Crystal  Space group  Theory  Result
Cs3Tl2Te4  C2/c  r²SCAN+rVV10  avg. Bader charge (Cs) 0.78 e; avg. Bader charge (Tl) 0.39 e; avg. Bader charge (Te) -0.78 e
RbPuV2O8  No. 12  r²SCAN+U  avg. Bader charge (Rb) 0.92 e; avg. Bader charge (Pu) 2.75 e; avg. Bader charge (V) 2.28 e; avg. Bader charge (O) -1.03 e
Ba6AuIn2N  No. 14  DFT-r2SCAN  avg. Bader charge (Ba) 1.14 e; avg. Bader charge (Au) -1.18 e; avg. Bader charge (In) -1.89 e; avg. Bader charge (N) -1.86 e
AgZn3  No. 63  DFT-r2SCAN  avg. Bader charge (Ag) -0.32 e; avg. Bader charge (Zn) 0.11 e
La4Ni2In5  No. 10  DFT-r2SCAN  avg. Bader charge (La) 1.27 e; avg. Bader charge (Ni) -1.01 e; avg. Bader charge (In) -0.61 e
TiCrIr2B2  P-62m  DFT-r2SCAN  avg. Bader charge (Ti) 1.67 e; avg. Bader charge (Cr) 1.02 e; avg. Bader charge (Ir) -0.89 e; avg. Bader charge (B) -0.45 e
Cs2KSb  P63/mmc  r²SCAN+rVV10  avg. Bader charge (Cs) 0.63 e; avg. Bader charge (K) 0.71 e; avg. Bader charge (Sb) -1.96 e
Y8Pd2Au  No. 12  DFT-r2SCAN  avg. Bader charge (Y) 1.11 e; avg. Bader charge (Pd) -2.94 e; avg. Bader charge (Au) -2.96 e
C6H17GeN3S3  No. 2  r²SCAN+rVV10  avg. Bader charge (N) -1.12 e; avg. Bader charge (H) 0.17 e; avg. Bader charge (Ge) 1.41 e; avg. Bader charge (C) 0.32 e; avg. Bader charge (S) -0.95 e
MgRhSi3  Imm2  DFT-r2SCAN  avg. Bader charge (Mg) 1.63 e; avg. Bader charge (Rh) -1.76 e; avg. Bader charge (Si) 0.05 e
C16H10  No. 14  r²SCAN+rVV10  avg. Bader charge (C) -0.04 e; avg. Bader charge (H) 0.06 e
Rb2LiAg3F12  No. 148  DFT-r2SCAN  avg. Bader charge (Rb) 0.93 e; avg. Bader charge (Li) 0.92 e; avg. Bader charge (Ag) 1.53 e; avg. Bader charge (F) -0.61 e
Ca6RuO8  No. 225  DFT-r2SCAN  avg. Bader charge (Ca) 1.54 e; avg. Bader charge (Ru) 1.73 e; avg. Bader charge (O) -1.37 e
BiGaSnO5  No. 15  DFT-r2SCAN  avg. Bader charge (Bi) 2.02 e; avg. Bader charge (Ga) 1.93 e; avg. Bader charge (Sn) 2.61 e; avg. Bader charge (O) -1.31 e
ordered Hf0.2Ti0.8Zn  No. 123  DFT-r2SCAN  avg. Bader charge (Hf) 1.04 e; avg. Bader charge (Ti) 1.08 e; avg. Bader charge (Zn) -1.07 e
LaY2C6  C2/m  DFT-r2SCAN  avg. Bader charge (La) 1.79 e; avg. Bader charge (Y) 1.98 e; avg. Bader charge (C) -0.96 e